Task: estimate the detailed balance with unit sticking on rev-vdW-DF2 result for cyclo[C(CH2)CHCHCHCH] adsorbed on Ru(0001) (remark: this method missed its lab check on binding energies).
Answer: log10(k_des/s⁻¹) at 200 °C -21.9, log10(k_des/s⁻¹) at 300 °C -14.9 and log10(k_des/s⁻¹) at 400 °C -10.0

Task: estimate the detailed balance with unit sticking on rev-vdW-DF2 result for SiF3CH3 adsorbed on Si-terminated hexagonal MoSi2(10-11) (remark: this method missed its lab check on binding energies).
Answer: log10(k_des/s⁻¹) at 200 °C 12.7, log10(k_des/s⁻¹) at 300 °C 13.0 and log10(k_des/s⁻¹) at 400 °C 13.3

Q: What does detailed balance with unit sticking on r2SCAN+rVV10//rev-vdW-DF2 give for CO/Mo(110) (remark: the same calculation in rev-vdW-DF2 missed its lab check on binding energies)?
A: The log10(k_des/s⁻¹) at 200 °C is -6.7, the log10(k_des/s⁻¹) at 300 °C is -2.8 and the log10(k_des/s⁻¹) at 400 °C is -0.1.